SCAN+rVV10 run on USbBi (space group P4/nmm, No. 129), ε_biax = +1.2% in the (001) plane finished: calculated energy gap = 0.0 eV
SOGGA run on ordered Cd₀.₄Hg₀.₆S (space group R3m, No. 160), -2.4% uniaxial strain parallel to [11̄00] finished: calculated energy gap = 0.0 eV
DFT-PBEsol run on Cs2PbCl2At2 (space group I4/mmm) finished: bulk modulus K = 15 GPa
DFT (LDA) run on XeF2 (space group I4/mmm), -0.75% uniaxial strain along [001] finished: hole effective mass (harmonic mean over directions) = 1.130 m_e, strain energy Es = 0.256 meV/atom, uniaxial stress (tension positive) = -0.461 GPa
DFT (r2SCAN) run on FeCo₄Pd₂Pt₃ (space group Pmm2, No. 25), P = 5 GPa finished: net spin moment = 1.3 μB per atom
hybrid DFT (HSE06) run on TiSnPtS₆ (space group P3̄1c, No. 163) finished: calculated energy gap = 1.5 eV
DFT (r2SCAN) run on SnGa2GeP4 (space group Fmm2), on the lattice of SnIn2GeP4 finished: calculated energy gap = 0.0 eV
MACE-MPA-0 (machine-learned potential) run on TaNbRu2Co4 (space group Pmm2) (remark: without LO-TO splitting) finished: top zone-centre optical mode = 222 cm-1
EAM (force field) run on Ag3Al5 (space group Cm) finished: wavenumber of the lowest-lying optical phonon at the Brillouin zone centre (negative if imaginary) = 60.51 cm-1
DFT-PBEsol run on V₂Si (space group I4/mmm, No. 139) finished: wavenumber of the lowest-lying optical phonon at the Brillouin zone centre (negative if imaginary) = 301.6 cm-1
PBEsol+DMFT run on MnFe₄Al₃ (space group P4/mmm, No. 123), -2% uniaxial strain parallel to [001] finished: maximum PM-phase persistent d-shell moment = 1.782 μ_B, instantaneous d-shell moment (maximum over sites) = 2.536 μ_B
PET-OMat-S (machine-learned potential) run on Pd₅Li₂Sb (space group I4/mmm, No. 139) finished: volume per atom = 15 A^3/atom